When SrCd2As2 (space group P-3m1, No. 164) is calculated with r2SCAN+rVV10, the net spin moment is 0.00 μB per atom. When CaBe2P2 (space group P-3m1, No. 164) (temperature: 300) is calculated with Boltzmann equation in PET-MAD, on a structure that the potential relaxed and DFT didn't, the direction-averaged lattice thermal conductivity at 300 K from the phonon BTE with a machine-learning interatomic potential is 22.77 W/(m·K), the lattice contribution to the thermal conductivity at 300 K, maximum over all directions (Boltzmann transport, machine-learnt potential) is 25.39 W/(m·K), the lattice thermal conductivity along the least conductive direction at 300 K (BTE, machine-learned potential) is 17.52 W/(m·K), the κL anisotropy (max/min) at 300 K from the phonon BTE with an ML potential is 1.45, the direction-averaged LTC in the isotopically pure limit at 300 K (MLP-based phonon BTE) is 23.52 W/(m·K) and the MLIP-predicted mean relative line width of the phonon modes at 300 K from the Peierls-Boltzmann equation is 0.65 %.